Calculated properties

We ran LAK on r2SCAN geometries on AlAs (F-43m) with Ge replacing 3.12% of the As atoms (6.8×10²⁰ cm⁻³) (periodically repeated neutral dopants, lattice constants fixed at the undoped r2SCAN values, no SOC) (remark: not checked against measurements) and found that its mean energy of the majority-spin Ge p level in the valence band (above the valence band edge) is -0.37 eV, its bottom of the majority-spin Ge p level in the valence band (above the valence band edge) is -0.56 eV, its top of the majority-spin Ge p level in the valence band (above the valence band edge) is -0.17 eV, its filling of the majority-spin Ge p level in the valence band is 99 % and its share on Ge of the majority-spin Ge p level in the valence band is 27 %.